{"formula": "[WF3(OH)3]²⁻(aq)", "case": "octahedral, triplet", "xc": "B3LYP-D4/C-PCM with 12 explicit outer waters", "mean bond length from W to F [Å]": 2.057, "mean bond length from W to hydroxide [Å]": 2.007, "number of hydrogen bonds donated to the outer waters": 3, "number of hydrogen bonds accepted from the outer waters": 10}